Relaxed structures from a DFT study of interstitial H at the C core of the 30° Shockley partial in SiC (F-43m)

They can include metastable forms and reference structures, such as a clean host or a free molecule. Learned potentials proposed many of the starting structures, and made any amorphous part.

The defect in the dipole's cell (C288HSi288, net moment 1 μB), relaxed in r2SCAN:
577
Lattice="16.4965 -15.1155 0.7512 15.6266 15.1155 -0.6638 0 0 12.3218" pbc="T T T"
C 9.607 7.23 -0.275
Si 20.342 5.346 -0.167
C 20.323 7.224 -0.172
Si 11.404 7.853 -0.19
Si 22.094 7.857 -0.227
C 11.422 9.748 -0.169
C 16.857 2.198 -0.058
Si 13.277 2.825 -0.097
Si 18.62 2.831 -0.081
C 13.225 4.711 -0.145
C 18.574 4.714 -0.125
Si 15.005 5.338 -0.123
C 14.987 7.224 -0.133
Si 16.767 7.85 -0.128
C 16.771 9.737 -0.102
Si 13.218 10.37 -0.107
Si 18.548 10.362 -0.12
C 18.567 12.248 -0.066
Si 11.682 0.298 0.031
C 13.264 12.261 -0.035
Si 15.061 12.898 -0.014
C 9.989 -0.369 0.1
Si 9.998 -2.26 0.221
Si 20.632 -2.187 0.177
C 22.519 -5.331 0.316
C 24.322 -2.759 0.333
Si 8.26 -4.828 0.366
Si 24.315 -4.68 0.386
C 8.283 -3.006 0.361
C 6.466 -5.394 0.454
Si 4.706 -2.234 0.555
Si 26.149 -2.173 0.653
C 4.732 -0.338 0.675
Si 3.042 0.319 0.754
C 31.669 -0.321 0.852
Si 29.921 0.318 0.901
C 3.234 2.212 0.918
C 26.304 -0.285 0.955
Si 5.057 2.819 0.98
Si 26.524 2.894 1.139
C 5.098 4.714 1.06
C 26.546 4.765 1.172
Si 6.904 5.322 1.185
Si 8.708 7.875 1.238
C 7.375 -0.51 1.263
C 8.789 2.145 1.305
C 24.752 2.348 1.257
C 10.527 4.703 1.323
Si 22.995 5.385 1.286
C 22.985 7.251 1.295
Si 10.571 2.811 1.375
Si 21.272 2.845 1.401
C 15.906 4.712 1.425
C 21.236 4.727 1.365
Si 12.316 5.335 1.378
Si 17.679 5.34 1.415
C 12.305 7.226 1.363
C 17.659 7.224 1.407
Si 19.434 7.85 1.379
Si 14.093 7.852 1.404
C 14.105 9.742 1.432
C 19.432 9.73 1.4
Si 15.891 10.369 1.448
C 23.088 -0.309 1.49
Si 9.014 0.266 1.543
C 14.187 2.197 1.467
C 19.517 2.205 1.464
Si 15.956 2.827 1.47
C 15.93 12.259 1.511
Si 17.714 12.895 1.499
C 12.549 -0.326 1.602
C 17.847 -0.317 1.583
Si 14.294 0.311 1.573
Si 19.601 0.321 1.55
Si 24.728 0.529 1.592
C 14.398 -12.901 1.695
Si 16.18 -12.269 1.675
C 16.229 -10.379 1.733
Si 18.015 -9.751 1.745
Si 16.221 -4.718 1.738
C 16.175 -2.833 1.687
Si 12.62 -2.212 1.697
Si 17.944 -2.202 1.683
Si 12.691 -9.737 1.781
C 12.691 -7.857 1.799
C 18.031 -7.861 1.765
Si 14.465 -7.231 1.766
Si 19.819 -7.236 1.801
C 14.447 -5.347 1.753
C 19.811 -5.345 1.78
Si 10.895 -4.743 1.81
Si 21.598 -4.711 1.827
C 10.87 -2.862 1.767
C 21.557 -2.821 1.762
Si 7.368 -2.317 1.835
Si 23.334 -2.158 1.784
C 23.415 -7.883 1.915
Si 9.141 -7.26 1.893
C 9.136 -5.401 1.9
C 25.22 -5.329 1.962
Si 5.578 -4.766 2.01
C 5.592 -2.893 2.04
Si 27.026 -4.726 2.111
Si 5.8 0.267 2.127
C 27.065 -2.833 2.189
Si 28.883 -2.216 2.265
C 2.177 -0.325 2.281
Si 0.434 0.317 2.33
C 29.028 -0.322 2.42
Si 27.296 0.324 2.507
C 5.994 2.151 2.508
C 27.378 2.225 2.648
Si 25.661 5.388 2.736
Si 7.822 2.754 2.767
Si 23.891 2.949 2.826
C 7.814 4.67 2.758
C 23.877 4.801 2.817
Si 9.609 5.325 2.835
C 9.609 7.232 2.805
C 22.164 2.225 2.941
C 13.223 4.711 2.935
Si 20.343 5.349 2.913
C 14.989 7.225 2.947
C 20.324 7.229 2.908
Si 11.405 7.857 2.89
Si 22.095 7.864 2.851
C 11.421 9.753 2.913
Si 22.224 0.333 3.041
C 11.494 2.189 2.956
C 16.856 2.198 3.023
Si 13.272 2.824 2.985
Si 18.619 2.832 2.999
C 18.575 4.715 2.955
Si 15.005 5.338 2.957
Si 16.77 7.852 2.952
C 16.777 9.74 2.977
Si 13.217 10.373 2.975
Si 18.557 10.366 2.957
C 13.261 12.265 3.049
C 18.594 12.256 3.008
C 9.859 -0.345 3.146
C 15.188 -0.319 3.129
C 20.487 -0.309 3.118
Si 11.616 0.304 3.103
Si 16.944 0.313 3.109
Si 15.059 12.898 3.068
C 17.057 -12.902 3.203
Si 18.854 -12.272 3.216
C 13.51 -2.838 3.245
C 18.855 -2.831 3.248
Si 15.271 -2.204 3.215
Si 13.528 -12.265 3.255
C 13.567 -10.376 3.305
C 18.904 -10.381 3.285
Si 20.702 -9.763 3.34
Si 15.346 -9.748 3.283
C 15.355 -7.86 3.302
Si 17.136 -7.233 3.302
C 11.785 -5.355 3.344
C 17.121 -5.346 3.287
Si 13.552 -4.721 3.294
Si 18.902 -4.718 3.303
Si 9.959 -2.228 3.291
Si 20.63 -2.193 3.263
C 10.031 -7.861 3.416
C 20.721 -7.865 3.354
Si 11.802 -7.233 3.352
Si 22.517 -7.238 3.429
C 22.522 -5.329 3.396
Si 8.231 -4.761 3.434
C 8.212 -2.877 3.41
C 24.331 -2.749 3.409
C 6.46 -5.38 3.532
Si 24.318 -4.677 3.465
Si 4.755 -2.241 3.62
Si 26.179 -2.185 3.731
C 4.905 -0.347 3.709
Si 3.13 0.308 3.808
C 31.658 -0.322 3.938
C 26.419 -0.318 4.049
Si 29.908 0.318 3.992
Si 24.774 0.528 3.957
C 3.26 2.201 3.99
Si 5.078 2.807 4.049
C 5.106 4.707 4.132
Si 26.537 2.902 4.223
C 24.781 2.342 4.343
C 26.551 4.771 4.252
Si 6.908 5.319 4.262
Si 8.709 7.875 4.318
C 8.774 2.156 4.389
C 10.525 4.705 4.405
C 21.234 4.731 4.446
Si 22.993 5.394 4.375
C 12.306 7.227 4.443
C 22.982 7.261 4.378
C 14.18 2.196 4.548
C 19.513 2.206 4.545
Si 10.563 2.813 4.458
Si 21.268 2.848 4.484
C 15.904 4.71 4.505
Si 12.315 5.336 4.458
Si 17.678 5.339 4.496
C 17.658 7.222 4.488
Si 19.432 7.849 4.46
Si 14.094 7.852 4.484
C 14.109 9.742 4.511
C 19.428 9.728 4.483
Si 15.896 10.37 4.527
C 23.197 -0.273 4.596
Si 14.274 0.31 4.646
Si 19.59 0.321 4.639
Si 15.952 2.825 4.551
C 15.94 12.261 4.587
Si 17.73 12.895 4.573
C 12.512 -0.324 4.669
C 17.838 -0.317 4.666
Si 8.96 0.292 4.654
C 14.395 -12.902 4.776
Si 16.18 -12.27 4.756
C 16.229 -10.38 4.813
Si 18.016 -9.751 4.825
C 18.032 -7.86 4.845
Si 14.466 -7.23 4.847
C 14.447 -5.346 4.834
Si 16.22 -4.718 4.819
C 10.844 -2.847 4.837
C 16.172 -2.833 4.769
C 21.574 -2.808 4.842
Si 12.602 -2.209 4.773
Si 17.94 -2.202 4.765
Si 12.694 -9.733 4.862
C 12.693 -7.854 4.88
Si 19.821 -7.234 4.88
C 19.815 -5.34 4.86
Si 10.884 -4.729 4.885
Si 21.605 -4.704 4.908
Si 23.363 -2.14 4.872
C 23.417 -7.885 4.995
Si 9.132 -7.239 4.967
C 9.117 -5.363 4.968
C 25.219 -5.329 5.043
Si 7.341 -2.311 4.998
C 7.357 -0.487 4.99
Si 5.572 -4.769 5.097
C 5.58 -2.903 5.137
Si 27.025 -4.726 5.197
C 27.061 -2.833 5.282
C 2.214 -0.324 5.334
Si 5.762 0.3 5.339
Si 28.878 -2.209 5.353
Si 0.456 0.315 5.392
C 29.006 -0.315 5.521
Si 27.25 0.337 5.605
C 5.973 2.178 5.609
C 27.378 2.23 5.733
C 7.812 4.673 5.842
Si 25.656 5.389 5.812
Si 7.81 2.759 5.858
Si 23.896 2.908 5.894
C 23.881 4.78 5.891
Si 9.607 5.325 5.918
C 9.609 7.232 5.886
Si 22.092 7.866 5.935
C 11.487 2.188 6.039
C 22.161 2.227 6.016
C 13.221 4.71 6.016
C 18.573 4.715 6.036
Si 15.003 5.337 6.038
Si 20.341 5.348 5.994
C 14.987 7.224 6.028
C 20.322 7.228 5.99
Si 11.406 7.855 5.97
Si 16.768 7.851 6.033
C 11.425 9.749 5.992
Si 18.554 10.364 6.041
Si 22.258 0.344 6.103
C 16.853 2.197 6.104
Si 13.267 2.823 6.066
Si 18.618 2.831 6.08
C 16.775 9.739 6.059
Si 13.221 10.371 6.054
C 13.269 12.262 6.125
C 18.585 12.253 6.093
Si 15.069 12.898 6.145
C 15.174 -0.32 6.205
C 20.503 -0.303 6.181
Si 11.609 0.304 6.194
Si 16.935 0.312 6.188
C 17.065 -12.904 6.278
Si 13.528 -12.266 6.338
Si 18.862 -12.276 6.29
C 13.499 -2.835 6.321
C 18.858 -2.83 6.325
Si 15.264 -2.205 6.293
Si 20.633 -2.187 6.338
C 9.857 -0.346 6.253
C 13.568 -10.376 6.386
C 18.908 -10.384 6.36
Si 20.705 -9.765 6.414
Si 15.347 -9.749 6.363
C 15.357 -7.861 6.382
C 20.722 -7.867 6.432
Si 11.798 -7.229 6.429
Si 17.137 -7.233 6.382
C 11.777 -5.349 6.419
C 17.123 -5.346 6.366
Si 13.547 -4.72 6.371
Si 18.904 -4.717 6.382
Si 9.953 -2.229 6.383
C 10.024 -7.851 6.491
Si 22.517 -7.24 6.508
C 22.52 -5.332 6.477
Si 8.229 -4.766 6.534
Si 24.315 -4.68 6.547
C 8.214 -2.899 6.535
C 24.322 -2.759 6.493
C 6.456 -5.381 6.618
Si 4.736 -2.238 6.714
Si 26.15 -2.173 6.814
C 4.822 -0.339 6.828
Si 3.092 0.312 6.902
C 31.683 -0.322 7.007
C 26.304 -0.285 7.116
Si 29.929 0.318 7.059
C 3.247 2.207 7.075
Si 5.061 2.828 7.138
C 5.1 4.719 7.215
Si 26.524 2.895 7.297
C 26.546 4.766 7.329
Si 6.905 5.321 7.346
C 24.752 2.348 7.417
Si 22.995 5.389 7.447
Si 8.709 7.874 7.4
C 8.766 2.147 7.477
Si 10.557 2.808 7.544
C 10.522 4.701 7.487
C 21.236 4.729 7.525
Si 12.312 5.333 7.54
C 12.304 7.225 7.524
C 22.983 7.258 7.456
Si 19.431 7.848 7.542
C 14.178 2.195 7.628
C 19.516 2.205 7.624
Si 15.95 2.825 7.631
Si 21.272 2.846 7.561
C 15.903 4.71 7.586
Si 17.677 5.339 7.577
C 17.657 7.222 7.569
Si 14.093 7.851 7.566
C 14.106 9.742 7.593
C 19.427 9.728 7.566
Si 15.893 10.37 7.61
C 17.845 -0.318 7.74
C 23.088 -0.309 7.65
Si 14.271 0.309 7.729
Si 19.601 0.32 7.709
C 15.936 12.26 7.671
Si 17.725 12.896 7.66
Si 16.186 -12.272 7.834
C 16.173 -2.834 7.844
Si 17.942 -2.202 7.841
C 12.508 -0.325 7.757
Si 8.961 0.281 7.78
Si 24.728 0.529 7.752
C 14.402 -12.902 7.854
C 16.232 -10.381 7.892
Si 18.018 -9.754 7.903
Si 12.691 -9.736 7.94
C 18.032 -7.863 7.925
Si 14.466 -7.231 7.925
C 14.447 -5.347 7.91
C 19.812 -5.346 7.94
Si 16.22 -4.719 7.896
C 10.844 -2.848 7.925
C 21.557 -2.822 7.923
Si 12.601 -2.21 7.855
Si 23.335 -2.158 7.945
C 12.691 -7.856 7.956
Si 19.82 -7.237 7.959
Si 10.884 -4.73 7.969
Si 21.598 -4.711 7.988
C 23.417 -7.884 8.077
Si 9.133 -7.241 8.05
C 9.118 -5.367 8.06
C 25.221 -5.329 8.124
Si 7.338 -2.313 8.114
Si 5.571 -4.768 8.182
C 5.576 -2.9 8.224
Si 27.026 -4.726 8.272
C 27.066 -2.833 8.349
C 7.352 -0.471 8.284
Si 28.884 -2.216 8.424
C 2.202 -0.323 8.434
Si 5.709 0.303 8.394
Si 0.448 0.315 8.483
C 29.03 -0.322 8.577
Si 27.297 0.324 8.665
C 5.954 2.18 8.685
C 27.379 2.225 8.806
Si 7.798 2.748 8.943
C 7.808 4.667 8.926
Si 25.661 5.386 8.89
Si 23.891 2.948 8.985
C 23.877 4.8 8.975
Si 9.604 5.32 9
C 9.607 7.229 8.967
Si 22.094 7.863 9.016
C 11.487 2.182 9.123
C 22.164 2.225 9.101
Si 13.267 2.821 9.148
C 13.22 4.708 9.097
C 18.574 4.715 9.116
Si 15.003 5.336 9.119
Si 20.343 5.348 9.074
C 14.987 7.223 9.109
C 20.323 7.228 9.07
Si 11.403 7.854 9.051
Si 16.768 7.851 9.114
C 16.774 9.739 9.14
C 11.42 9.751 9.073
Si 13.216 10.372 9.136
Si 18.554 10.365 9.123
Si 22.224 0.333 9.201
C 16.856 2.198 9.182
Si 18.619 2.831 9.159
C 13.26 12.264 9.208
C 18.587 12.255 9.179
Si 15.058 12.898 9.227
C 15.188 -0.32 9.278
C 20.487 -0.309 9.277
Si 11.615 0.297 9.296
Si 16.943 0.312 9.264
C 17.06 -12.904 9.362
Si 13.529 -12.265 9.413
Si 18.856 -12.275 9.376
C 18.906 -10.383 9.443
Si 15.347 -9.749 9.441
C 17.121 -5.346 9.446
Si 13.552 -4.722 9.449
C 13.509 -2.839 9.396
C 18.855 -2.832 9.407
Si 15.27 -2.205 9.37
Si 20.629 -2.193 9.423
H 7.532 -0.434 9.365
C 9.865 -0.348 9.382
C 13.568 -10.376 9.464
Si 20.701 -9.76 9.499
C 15.355 -7.861 9.461
C 20.721 -7.863 9.514
Si 11.802 -7.235 9.506
Si 17.136 -7.234 9.461
C 11.785 -5.357 9.494
Si 18.902 -4.719 9.462
Si 9.96 -2.23 9.478
C 10.031 -7.864 9.565
Si 22.517 -7.238 9.59
C 22.522 -5.328 9.557
Si 8.233 -4.764 9.632
Si 24.318 -4.677 9.626
C 24.331 -2.749 9.57
C 6.459 -5.382 9.701
C 8.212 -2.888 9.651
Si 4.742 -2.237 9.805
Si 26.179 -2.185 9.891
C 4.854 -0.338 9.934
Si 3.102 0.309 10.001
C 31.658 -0.321 10.09
Si 29.907 0.318 10.148
Si 24.774 0.527 10.117
C 26.419 -0.317 10.208
C 3.243 2.205 10.16
Si 5.055 2.824 10.223
C 5.097 4.718 10.298
Si 26.538 2.901 10.382
C 26.551 4.769 10.409
Si 6.902 5.321 10.426
C 24.781 2.341 10.503
Si 22.993 5.388 10.535
C 22.984 7.252 10.538
Si 8.707 7.874 10.48
C 8.751 2.122 10.569
Si 10.554 2.794 10.625
Si 21.268 2.846 10.644
C 10.517 4.692 10.568
C 21.234 4.728 10.606
Si 12.31 5.329 10.62
C 12.302 7.222 10.604
C 17.658 7.222 10.649
Si 14.091 7.849 10.646
Si 19.432 7.848 10.622
C 19.428 9.727 10.647
C 14.188 2.196 10.707
C 19.513 2.205 10.705
Si 15.956 2.826 10.71
C 15.905 4.711 10.666
Si 17.679 5.339 10.656
C 14.104 9.739 10.672
Si 15.89 10.368 10.689
C 15.928 12.258 10.749
Si 17.711 12.896 10.739
C 12.557 -0.329 10.828
C 17.838 -0.317 10.823
C 23.197 -0.273 10.756
Si 14.298 0.31 10.804
Si 19.59 0.32 10.798
C 14.394 -12.901 10.935
Si 16.179 -12.27 10.915
C 16.172 -2.834 10.926
Si 12.62 -2.215 10.932
Si 17.94 -2.202 10.923
C 16.229 -10.379 10.973
Si 18.015 -9.75 10.984
Si 12.694 -9.735 11.02
C 12.693 -7.855 11.037
C 18.032 -7.86 11.005
Si 14.466 -7.23 11.006
Si 19.82 -7.233 11.041
C 14.447 -5.347 10.991
C 19.815 -5.34 11.021
Si 10.896 -4.746 11.044
Si 16.22 -4.719 10.977
C 10.871 -2.867 10.996
C 21.574 -2.808 11.003
Si 23.363 -2.14 11.032
Si 8.957 0.257 10.975
Si 9.141 -7.264 11.123
C 9.138 -5.407 11.125
Si 21.604 -4.703 11.069
C 23.415 -7.884 11.157
C 25.218 -5.329 11.204
Si 5.573 -4.771 11.264
C 5.576 -2.902 11.317
Si 7.344 -2.318 11.27
Si 27.024 -4.727 11.358
C 27.06 -2.834 11.442
Si 28.876 -2.209 11.513
C 2.173 -0.323 11.505
Si 5.707 0.289 11.545
Si 0.433 0.317 11.556
C 29.005 -0.315 11.68
C 7.343 -0.497 11.83
Si 27.249 0.337 11.765
C 5.952 2.178 11.768
C 27.377 2.231 11.893
Si 7.797 2.756 12.025
C 7.806 4.671 12.004
Si 25.659 5.38 11.973
Si 23.896 2.904 12.055
C 23.881 4.775 12.052
Si 9.604 5.322 12.079
C 11.504 2.184 12.198
C 22.161 2.225 12.177
C 20.502 -0.303 12.342
Si 16.944 0.312 12.35
Si 22.258 0.343 12.264
C 17.055 -12.902 12.442
C 15.19 -0.319 12.367
Si 13.527 -12.265 12.498
Si 18.851 -12.271 12.456
C 13.567 -10.375 12.546
C 18.903 -10.38 12.523
Si 15.346 -9.748 12.523
C 15.355 -7.86 12.543
Si 17.136 -7.233 12.543
C 17.122 -5.345 12.527
Si 13.553 -4.723 12.533
Si 18.903 -4.716 12.543
C 13.512 -2.839 12.483
C 18.857 -2.829 12.486
Si 15.273 -2.204 12.454
Si 20.7 -9.762 12.58
C 20.72 -7.865 12.596
Si 11.801 -7.237 12.59
C 11.785 -5.358 12.581
C 10.03 -7.868 12.652
Si 22.515 -7.239 12.67
